Simulation summary

Within r2SCAN with independent particles and G0W0's gap, LaMgSnH (space group P6̄m2, no. 187) is found to have an ion-clamped dielectric constant within the independent-particle approximation (IPA) of 17.90.
KBaBi (space group P6̄2m, no. 189) was studied in r2SCAN+rVV10, where its net spin moment equals 0.00 μ_B/atom.
Mg₃NiZnSn₃ (space group Cm, no. 8) was studied in r2SCAN, from the optical spectrum, where its plasma frequency of the conduction electrons equals 5.00 eV.
β-PbO (space group Pbcm, no. 57) (gap: HSE06, wavelength: 589, thickness: 500) was studied in r2SCAN+rVV10, where its calculated Kane energy parameter of the lowest vertical band-to-band transition equals 2.67 eV.
RaPoO₃ (space group R3c, no. 161) was studied in r2SCAN+rVV10, where its density equals 9.04 g cm⁻³, its decomposition energy ΔEd (compound minus competing phases) equals -59 meV atom⁻¹ and its crystal binding energy relative to isolated atoms equals 4.53 eV atom⁻¹.
Cu₆W₅S₁₀Br₆ (space group Cm, no. 8) was studied in r2SCAN+rVV10, where its net spin moment equals 0.00 μ_B/atom.
tetragonal TaRu was studied in DFT-r2SCAN, where its density equals 14.89 g cm⁻³, its decomposition energy ΔEd (compound minus competing phases) equals 76 meV atom⁻¹, its crystal binding energy relative to isolated atoms equals 7.48 eV atom⁻¹ and its Fermi-level density of states equals 0.92 per eV per atom. In the lab, it shows a density of 14.83 g/cm³ (L1_0).
Within DFT-r2SCAN, MoReBe₄ (space group F4̄3m, no. 216) is found to have a net spin moment of 0.00 μ_B/atom.
Within PBE, from the optical spectrum, YSb7 (space group Pm-3m) (wavelength: 532, thickness: 10) is found to have a plasma frequency of the conduction electrons of 6.34 eV.
Within a calculation of effective masses (r2SCAN on HSE06's structure, without spin-orbit coupling), Sr₂BiTaO₆ (space group P2₁/c, no. 14) is found to have a depth of the highest opposite-spin valence state below the valence band maximum of 0.00 eV.
Within DD-r2SCANH with spin-orbit coupling, Ag₂HgSI₂ (space group Cmc2₁, no. 36) is found to have a difference between the lowest direct and fundamental band gaps (E_dir − Eg) in DD-r2SCANH of 0.02 eV.
Within r2SCAN, of the electrons alone, LiAl(CN₂)₂ (space group Pbcn, no. 60) is found to have a birefringence Δn of 0.531 and a refractive index of 1.868.
AgAuCl₄ (space group C2/c, no. 15) was studied in r2SCAN+D4, where its formation energy from the elements equals -0.56 eV atom⁻¹.
Within DFT-r2SCAN, LaThPd₂Si₆ (space group P4mm, no. 99) is found to have a mean atomic volume of 18.1 Å3/atom.
Within DFT-HSE06, wurtzite AlSb (space group P6₃mc, no. 186) is found to have a net spin moment of 0.00 μ_B/atom.
Zn₂Al₃Sb₃Se₂ (space group Imm2, no. 44) was studied in r2SCAN+rVV10, where its hole effective mass in the heaviest direction equals 11.09 m₀, its density of states effective mass of holes mdh equals 0.71 m₀, its separation ΔE between the top valence band and the next lower band at the hole band edge equals 0.72 eV, its smallest separation ΔE_min to the next band for near-edge hole states equals 0.43 eV and its heavier-carrier mean m* equals 0.30 m₀.
Ca₂NiCd (space group Cmcm, no. 63) was studied in r2SCAN, from the optical spectrum, where its plasma frequency of the conduction electrons equals 3.56 eV.
Within r2SCAN+rVV10, Li₃AlSb₂ (space group Ibam, no. 72) (remark: without LO-TO splitting) is found to have a top zone-centre optical mode of 410 cm⁻¹.
Within DFT-r2SCAN, Pa₃Ni₆Ga₅ (space group Immm, no. 71) is found to have a density of 10.73 g cm⁻³, a crystal binding energy relative to isolated atoms of 4.83 eV atom⁻¹ and a Fermi-level density of states of 0.601 per eV per atom.
KCu10Se2 (space group P4/mmm) was studied in DFT-PBEsol, where its e-ph-limited resistivity at 300 K, minimised over current direction equals 12.94 uOhm cm, its resistivity anisotropy ρ_max/ρ_min equals 5.20, its electron-phonon resistivity at 77 K in the Ziman approximation equals 3.35 uOhm cm, its temperature coefficient of the phonon-limited resistivity at 300 K equals 0.351 % per K, its Drude scattering time τ at 300 K equals 18.4 fs and its plasma frequency (PBEsol) equals 3.88 eV.
Within DFT-r2SCAN, La₂AcNpO₈ (space group C2/c, no. 15) is found to have a net spin moment of 0.00 μ_B/atom.
Li₃AlF₆ (space group R3̄, no. 148) was studied in DFT-r2SCAN, where its net spin moment equals 0.00 μ_B/atom.
Sr₂Pb₂TeBr₆ (space group Imm2, no. 44) was studied in HSE06+D3, where its calculated lowest direct bandgap equals 3.13 eV, its density equals 5.96 g cm⁻³ and its decomposition energy ΔEd (compound minus competing phases) equals 43 meV atom⁻¹.
NH₄Cl₃ (space group Pnma, no. 62) was studied in optB86b-vdW, where its density equals 1.78 g cm⁻³ and its decomposition energy ΔEd (compound minus competing phases) equals 2 meV atom⁻¹.
Th3Pd5 (space group P-62m) was studied in r2SCAN, from the Fermi surface, where its ⟨ħω_p⟩ equals 3.37 eV.
Within DFT-r2SCAN, ZnPtS₂ (space group P4₂/mmc, no. 131) is found to have a density of 7.02 g cm⁻³, a decomposition energy ΔEd (compound minus competing phases) of 97 meV atom⁻¹ and a crystal binding energy relative to isolated atoms of 3.93 eV atom⁻¹.
KScO₂ (space group R3̄m, no. 166) was studied in DFT-r2SCAN, where its formation energy from the elements equals -3.02 eV atom⁻¹.
YIrP (space group P6̄m2, no. 187) was studied in DFT-r2SCAN, where its density equals 9.16 g cm⁻³, its decomposition energy ΔEd (compound minus competing phases) equals 68 meV atom⁻¹, its crystal binding energy relative to isolated atoms equals 6.17 eV atom⁻¹ and its Fermi-level density of states equals 0.64 per eV per atom.
BaCaNI (space group R3m, no. 160) was studied in DFT-HSE06, where its calculated lowest direct bandgap equals 2.81 eV.
TiRhAu2 (space group Pmmn) was studied in DFT-r2SCAN, where its formation energy from the elements equals -0.45 eV atom⁻¹.
Within r2SCAN+rVV10, Ca₂AsCl (space group R3̄m, no. 166) is found to have a pressure derivative of the average refractive index (dn/dP) of 23.82 10⁻³ per GPa, a maximum stress-optic coefficient of 12.7 per TPa, a maximum acousto-optic figure of merit M2 for longitudinal waves of 29.87 10⁻¹⁵ s³/kg and a max. Brillouin FOM (n⁷p²/ρv) of 894 10⁻⁹ m² s/kg.
Within DFT-PBEsol, Mg₃Ti₄C₃O₄ (space group R3̄m, no. 166) is found to have a density of 4.45 g cm⁻³ and a Fermi-level density of states of 0.15 per eV per atom.